Q: What does HSE12s+SOC give for orthorhombic BaCu4As2 (space group Cmmm) (-1.2% biaxial strain parallel to (100)) (remark: doubtful)?
A: The energy difference ΔE with respect to the unstrained lattice is 2.415 meV per atom.

Task: estimate the GGA-PBEsol result for orthorhombic B2NP (space group Pmn21) (applied [100]–[010] shear of +5.4%).
Answer: energy difference ΔE with respect to the unstrained lattice 16.09 meV per atom and shear stress component 10.98 GPa

Q: What does LDA give for tetragonal Na2HgSiS4 (space group I-42m) (under uniaxial strain of -3% in the [110] direction)?
A: The energy difference ΔE with respect to the unstrained lattice is 4.551 meV per atom and the uniaxial stress (tension positive) is -2.011 GPa.

Task: estimate the PET-OMAD-S (machine-learned potential) result for delafossite AgInO2 (space group R-3m) (+1.6% biaxial strain in the (11-20) plane).
Answer: energy difference ΔE with respect to the unstrained lattice 5.660 meV per atom and average in-plane stress (tensile positive) 3.810 GPa

Q: What does HSE give for monoclinic WO3 (space group P21/c) (-3% uniaxial strain along [100]) (remark: doubtful)?
A: The energy difference ΔE with respect to the unstrained lattice is 1.671 meV per atom and the uniaxial stress (tension positive) is -0.993 GPa.

Task: estimate the HSE03 result for orthorhombic TiAg (space group Pmma) (-2.4% biaxial strain parallel to (010)) (remark: doubtful).
Answer: energy difference ΔE with respect to the unstrained lattice 10.68 meV per atom

Task: estimate the GGA-PBEsol result for zinc-blende BP (space group F-43m) (under uniaxial strain of -1.6% in the [001] direction).
Answer: energy difference ΔE with respect to the unstrained lattice 2.919 meV per atom and uniaxial stress (tension positive) -5.029 GPa

Task: estimate the SCAN+rVV10 result for MoPt2-type WPt2 (under uniaxial strain of -2.25% in the [100] direction) (remark: doubtful).
Answer: energy difference ΔE with respect to the unstrained lattice 11.99 meV per atom

Q: What does MEAM (force field) give for 3C-AlN (+4.5% uniaxial deformation along [001], cell otherwise fixed)?
A: The energy difference ΔE with respect to the unstrained lattice is 17.94 meV per atom and the uniaxial stress (tension positive) is 11.94 GPa.

Q: What does r²SCAN give for Al2BP3 (space group Imm2) (+2.25% biaxial strain in the (001) plane, other dimensions held)?
A: The energy difference ΔE with respect to the unstrained lattice is 12.49 meV per atom and the average in-plane stress (tensile positive) is 4.970 GPa.

Task: estimate the vdW-DF-cx result for rhombohedral ScIn2AlN4 (space group R-3m) (+1.2% biaxial strain parallel to (0001)).
Answer: energy difference ΔE with respect to the unstrained lattice 4.493 meV per atom and average in-plane stress (tensile positive) 5.107 GPa

Task: estimate the PET-OMat-S+D3(BJ) (machine-learned potential) result for orthorhombic Sc3InN4 (space group Pmmm) (-2.4% biaxial strain parallel to (010)).
Answer: energy difference ΔE with respect to the unstrained lattice 18.92 meV per atom and average in-plane stress (tensile positive) -11.60 GPa

Q: What does LDA give for tetragonal K2SrSnTe4 (space group I-42m) (+1.5% uniaxial deformation along [100], cell otherwise fixed)?
A: The energy difference ΔE with respect to the unstrained lattice is 0.812 meV per atom and the uniaxial stress (tension positive) is 0.530 GPa.

Q: What does PET-OMat-S (machine-learned potential) give for rock-salt SrO (+2.25% uniaxial deformation along [001], cell otherwise fixed)?
A: The energy difference ΔE with respect to the unstrained lattice is 3.911 meV per atom and the uniaxial stress (tension positive) is 3.034 GPa.

Task: estimate the GGA-PBEsol result for Pb2SeTe (space group R-3m) (-3% biaxial strain in the (0001) plane).
Answer: energy difference ΔE with respect to the unstrained lattice 12.26 meV per atom and average in-plane stress (tensile positive) -2.175 GPa

Task: estimate the r²SCAN result for chalcopyrite CuGaSe2 (space group I-42d) (under uniaxial strain of +1.6% in the [100] direction).
Answer: energy difference ΔE with respect to the unstrained lattice 0.967 meV per atom and uniaxial stress (tension positive) 0.903 GPa